Simulation summary

Crystal & Symmetry & Case & Functional & Electronic DOS in a window of about ±0.4 eV centered on the Fermi energy [states/eV per atom] \\
\hline
orthorhombic Rh3Pt13 & Amm2, No. 38 & neutral platinum vacancy (VPt) (site 2 of 7), 32-site supercell & r2SCAN & 1.506 \\
Sr10Si10O & C2/m & - & HSE06 & 0.238 \\